{"formula": "melt-quenched amorphous Ge–As–Te–Se (24 at.% Ge, 10 at.% As, 42 at.% Te and 24 at.% Se)", "xc": "r2SCAN with HSE06's shift", "remark": "a learned potential made the glass", "optical constant n at 1550 nm": 3.450}
{"formula": "a-Fe–Co–Zr (78 at.% Fe, 12 at.% Co and 10 at.% Zr)", "xc": "DFT-r2SCAN", "remark": "a learned potential made the glass", "ρ [g/cc]": 7.665, "CN_avg": 12.7, "average bond length [Å]": 2.645, "E_form [eV/atom]": 0.0559}
{"formula": "melt-quenched amorphous hafnium yttrium silicon oxide (Y/(Hf+Y+Si) = 0.27, Si/(Hf+Y+Si) = 0.1)", "xc": "DFT-r2SCAN", "remark": "a learned potential made the glass", "dielectric constant κ (static)": 17.6}
{"formula": "melt-quenched amorphous zinc tin magnesium oxide (Sn/(Zn+Sn+Mg) = 0.33, Mg/(Zn+Sn+Mg) = 0.16)", "xc": "r2SCAN with HSE06's shift", "remark": "a learned potential made the glass", "optical constant n at 633 nm": 2.021}
{"formula": "melt-quenched amorphous Ge–Sb–Te–S (16 at.% Ge, 19 at.% Sb, 22 at.% Te and 43 at.% S)", "xc": "DFT-r2SCAN", "remark": "a learned potential made the glass", "dielectric constant κ (static)": 16.9}
{"formula": "melt-quenched amorphous titanium tantalum zirconium oxide (Ta/(Ti+Ta+Zr) = 0.16, Zr/(Ti+Ta+Zr) = 0.13)", "xc": "r2SCAN+rVV10", "remark": "a learned potential made the glass", "ρ [g/cc]": 4.892, "Young's modulus (Y) [GPa]": 116, "mean coordination of the cations": 5.74, "average bond length [Å]": 1.974, "E_form [eV/atom]": -3.29}
{"formula": "melt-quenched amorphous Ge–Si–Te (47 at.% Ge, 17 at.% Si and 36 at.% Te)", "xc": "r2SCAN+rVV10", "remark": "a learned potential made the glass", "ρ [g/cc]": 4.982, "Young's modulus (Y) [GPa]": 41.4, "CN_avg": 3.30, "average bond length [Å]": 2.548, "E_form [eV/atom]": 0.103}
{"formula": "melt-quenched amorphous aluminum tantalum silicon oxide (Ta/(Al+Ta+Si) = 0.37, Si/(Al+Ta+Si) = 0.13)", "xc": "DFT-HSE06", "remark": "a learned potential made the glass", "theoretical band gap (tail states included) [eV]": 4.87}
{"formula": "melt-quenched amorphous zirconium aluminum hafnium oxide (Al/(Zr+Al+Hf) = 0.33, Hf/(Zr+Al+Hf) = 0.1)", "xc": "DFT-r2SCAN", "remark": "a learned potential made the glass", "dielectric constant κ (static)": 19.1}
{"formula": "melt-quenched amorphous YAlHfON (16.2 at.% Y, 14.5 at.% Al, 11.9 at.% Hf, 32.1 at.% O and 25.2 at.% N)", "xc": "r2SCAN+rVV10", "remark": "a learned potential made the glass", "ρ [g/cc]": 6.077, "Young's modulus (Y) [GPa]": 140, "mean coordination of the cations": 5.29, "average bond length [Å]": 2.141, "E_form [eV/atom]": -2.68}
{"formula": "a-NiSi (atomic ratio Ni:Si = 70:30)", "xc": "DFT-r2SCAN", "remark": "a learned potential made the glass", "ρ [g/cc]": 7.545, "CN_avg": 11.9, "average bond length [Å]": 2.468, "E_form [eV/atom]": -0.382}
{"formula": "amorphous Hf oxynitride with 35% N", "xc": "r2SCAN+rVV10", "remark": "a learned potential made the glass", "ρ [g/cc]": 10.01, "Young's modulus (Y) [GPa]": 165, "mean coordination of the cations": 6.03, "average bond length [Å]": 2.129, "E_form [eV/atom]": -2.99}